Computed values

LAK on r²SCAN geometries run on a-InGaZnO4 (low density, 5.24 g/cc), O atom (bonded to 1 In, 2 Ga and 1 Zn; 3.80 Å from the defect) at an O vacancy (charge +2; the missing O was bonded to 1 Ga and 2 Zn; nearest metals Zn at 1.9 Å, Zn at 2.0 Å, Ga at 2.2 Å, Zn at 3.3 Å and Ga at 3.5 Å) (remark: such values missed their lab check; a learned potential made the glass) finished: quadrupole coupling C_Q of ¹⁷O = 3.53 MHz